| crystal | symmetry | functional | magnetic moment [μB/atom] |
|---|---|---|---|
| orthorhombic Ta₂VN₅ | Cmcm, orthorhombic | r²SCAN | 0.00 |
| tetragonal stannic selenide | I4̄2d, tetragonal | r2SCAN+rVV10 | 0.00 |